First-principles data

| Crystal | Symmetry | Method | Result |
|---|---|---|---|
| Zr<sub>8</sub>O<sub>2</sub>N<sub>3</sub> | C2/m | r²SCAN | field gradient Vzz (O) -1.67 ×10²¹ V/m²; field gradient's asymmetry (O) 0.84; quadrupole coupling size (O) 1.03 MHz; highest NQR line (O) 0.281 MHz |
| CaNi2Ge2 | I4/mmm | r²SCAN | field gradient Vzz (Ca) -0.75 ×10²¹ V/m²; field gradient's asymmetry (Ca) 0.00; quadrupole coupling size (Ca) 0.744 MHz; highest NQR line (Ca) 0.159 MHz; field gradient Vzz (Ge) 7.95 ×10²¹ V/m²; field gradient's asymmetry (Ge) 0.00 |
| TaTiB<sub>4</sub> | I-4m2 | r²SCAN | field gradient Vzz (Ti) -0.64 ×10²¹ V/m²; field gradient's asymmetry (Ti) 0.00; quadrupole coupling size (Ti) 3.85 MHz; highest NQR line (Ti) 0.825 MHz; field gradient Vzz (Ta) -6.68 ×10²¹ V/m²; field gradient's asymmetry (Ta) 0.00 |
| CaAgRbCl<sub>4</sub> | P2<sub>1</sub>/m | r2SCAN+rVV10 | field gradient Vzz (Rb) -3.22 ×10²¹ V/m²; field gradient's asymmetry (Rb) 0.28; quadrupole coupling size (Rb) 10.4 MHz; highest NQR line (Rb) 5.27 MHz; field gradient Vzz (Ag) 4.47 ×10²¹ V/m²; field gradient's asymmetry (Ag) 0.97 |
| ordered ZnSe<sub>0.5</sub>S<sub>0.5</sub> | R3m | r²SCAN | field gradient Vzz (Se) 2.71 ×10²¹ V/m²; field gradient's asymmetry (Se) 0.00; field gradient Vzz (S) -1.08 ×10²¹ V/m²; field gradient's asymmetry (S) 0.00; quadrupole coupling size (S) 1.81 MHz; highest NQR line (S) 0.904 MHz |
| TcCa<sub>2</sub>KN<sub>4</sub> | Pmn2<sub>1</sub> | r²SCAN | field gradient Vzz (K) 1.25 ×10²¹ V/m²; field gradient's asymmetry (K) 0.60; quadrupole coupling size (K) 1.82 MHz; highest NQR line (K) 0.962 MHz; field gradient Vzz (Ca) -3.66 ×10²¹ V/m²; field gradient's asymmetry (Ca) 0.30 |
| NbTe<sub>5</sub> | Cmcm | r2SCAN+rVV10 | field gradient Vzz (Nb) -2.89 ×10²¹ V/m²; field gradient's asymmetry (Nb) 0.16; quadrupole coupling size (Nb) 22.3 MHz; highest NQR line (Nb) 3.71 MHz |
| VCrMnO<sub>4</sub> | Imma | r2SCAN+U | field gradient Vzz (Mn) -0.74 ×10²¹ V/m²; field gradient's asymmetry (Mn) 0.76; quadrupole coupling size (Mn) 5.94 MHz; highest NQR line (Mn) 1.64 MHz; field gradient Vzz (Cr) -1.38 ×10²¹ V/m²; field gradient's asymmetry (Cr) 0.43 |
| Sc2RhPuO8 | Cmmm | r2SCAN+U | field gradient Vzz (Sc) -2.11 ×10²¹ V/m²; field gradient's asymmetry (Sc) 0.71; quadrupole coupling size (Sc) 11.2 MHz; highest NQR line (Sc) 2.28 MHz; field gradient Vzz (Rh) 14.1 ×10²¹ V/m²; field gradient's asymmetry (Rh) 0.28 |
| Al<sub>2</sub>ScLa | P4/mmm | r²SCAN | field gradient Vzz (La) -8.81 ×10²¹ V/m²; field gradient's asymmetry (La) 0.00; quadrupole coupling size (La) 43.9 MHz; highest NQR line (La) 9.41 MHz; field gradient Vzz (Sc) 1.36 ×10²¹ V/m²; field gradient's asymmetry (Sc) 0.00 |
| CsTlNiBr6 | P312 | r2SCAN+U+rVV10 | field gradient Vzz (Ni) 0.28 ×10²¹ V/m²; field gradient's asymmetry (Ni) 0.00; quadrupole coupling size (Ni) 1.10 MHz; highest NQR line (Ni) 0.548 MHz; field gradient Vzz (Br) -25.3 ×10²¹ V/m²; field gradient's asymmetry (Br) 0.73 |
| MnYKS<sub>3</sub> | Cmcm | r2SCAN+rVV10 | field gradient Vzz (Mn) -3.66 ×10²¹ V/m²; field gradient's asymmetry (Mn) 0.15; quadrupole coupling size (Mn) 29.2 MHz; highest NQR line (Mn) 8.73 MHz |
| CuCsTe | C2/m | r2SCAN+rVV10 | field gradient Vzz (Cs) 3.15 ×10²¹ V/m²; field gradient's asymmetry (Cs) 0.22; quadrupole coupling size (Cs) 0.261 MHz; highest NQR line (Cs) 0.056 MHz; field gradient Vzz (Cu) 9.17 ×10²¹ V/m²; field gradient's asymmetry (Cu) 0.17 |
| Zn<sub>2</sub>PdCa<sub>8</sub> | C2/m | r²SCAN | field gradient Vzz (Pd) 0.51 ×10²¹ V/m²; field gradient's asymmetry (Pd) 0.97; quadrupole coupling size (Pd) 8.13 MHz; highest NQR line (Pd) 2.16 MHz; field gradient Vzz (Zn) -2.59 ×10²¹ V/m²; field gradient's asymmetry (Zn) 0.50 |
| Sn<sub>2</sub>CrF<sub>6</sub> | C2/c | r2SCAN+U+rVV10 | field gradient Vzz (Cr) 8.07 ×10²¹ V/m²; field gradient's asymmetry (Cr) 0.21; quadrupole coupling size (Cr) 29.3 MHz; highest NQR line (Cr) 14.7 MHz; field gradient Vzz (Sn) -21.2 ×10²¹ V/m²; field gradient's asymmetry (Sn) 0.31 |
| Sr<sub>5</sub>GeSb<sub>2</sub> | Pnma | r2SCAN+rVV10 | field gradient Vzz (Ge) 7.81 ×10²¹ V/m²; field gradient's asymmetry (Ge) 0.79; quadrupole coupling size (Ge) 37.0 MHz; highest NQR line (Ge) 5.84 MHz; field gradient Vzz (Sb) 4.68 ×10²¹ V/m²; field gradient's asymmetry (Sb) 0.94 |